PBEsol gives BPC2 in P222_1 a compression modulus of 263 GPa.
PET-OMat-S (machine-learned potential) predicts that Mg3Cd2BeZn2S8 in Cmm2 has a compression modulus of 61 GPa.
r²SCAN predicts that ScInO3 in R3c has a compression modulus of 182 GPa.
PBEsol predicts that ordered Sn0.5Si2.5N4 in Pm has a compression modulus of 184 GPa.
PET-OMat-S (machine-learned potential) gives ZrWS2 in Pmm2 a compression modulus of 161 GPa.
PET-OMat-S+D3(BJ) (machine-learned potential) gives Bi4SeS4Te in Cm a compression modulus of 30 GPa.
PET-OMat-S+D3(BJ) (machine-learned potential) gives Cs5Sr2Bi2Sb in I4mm a compression modulus of 15 GPa.
SevenNet-l3i5 (machine-learned potential) gives RuNiGeSi in Pmn21 a compression modulus of 189 GPa.